First-principles data

r²SCAN predicts that wurtzite zinc monoxide in P63mc has a highest phonon wavenumber in a supercell of 140 sites, excluding LO-TO splitting of 584 1/cm.
r²SCAN gives boron nitride in F-43m a highest phonon wavenumber in a supercell of 216 sites, excluding LO-TO splitting of 1312 1/cm.